r2SCAN+SOC run on Nb2Ga3Pd3 (C222) (remark: doubtful: the cell and its end members may not have kept one structure) finished: NbPd₃–NbGa₃ mixing energy (I4/mmm endmembers as reference) = 96.55 meV per atom
GGA-PBEsol run on CuGe2P3 (Imm2), on the lattice of CuGe2As3 finished: density of electronic states g(E) within roughly 0.2 eV on either side of the Fermi level = 0.112 states/eV per atom